Computed values

With r²SCAN, we obtain for S migration along the hcp Ru (11-22)[1-100] symmetric tilt GB (remark: this method missed its lab check) a relative stability of substitutional S (energy above the lowest-energy S state there) of 0.00 eV, a relative stability of the S_Ru–V_Ru pair (energy above the most stable S state there) of 1.12 eV and a ΔE of the S interstitial or interstitialcy vs. the most stable S configuration there of 0.24 eV.
Calculations on grain-boundary diffusion of S along the Σ11 (332)[1-10] symmetric tilt boundary of fcc Cu with r²SCAN (remark: this method missed its lab check) yield a relative stability of substitutional S (energy above the lowest-energy S state there) of 0.01 eV, a relative stability of the S_Cu–V_Cu pair (energy above the most stable S state there) of 0.26 eV and a ΔE of the S interstitial or interstitialcy vs. the most stable S configuration there of 0.00 eV.
With r²SCAN, we obtain for S diffusion along the Σ5 (210)[001] symmetric tilt grain boundary in fcc Ir (remark: this method missed its lab check) a relative stability of substitutional S (energy above the lowest-energy S state there) of 0.00 eV, a relative stability of the S_Ir–V_Ir pair (energy above the most stable S state there) of 0.59 eV and a ΔE of the S interstitial or interstitialcy vs. the most stable S configuration there of 0.47 eV.